First-principles data

* orthorhombic PbNi2Gd2 [No. 65]: DFT (r2SCAN) formation energy -0.47 eV/atom
* tetragonal Ni6SbTe2 [No. 107]: DFT (PBEsol) formation energy -0.19 eV/atom
* trigonal LaBaNaCl6 [No. 143]: DFT (r2SCAN) formation energy -2.69 eV/atom
* rhombohedral ScAuO2 [No. 166]: hybrid DFT (HSE06) formation energy -2.32 eV/atom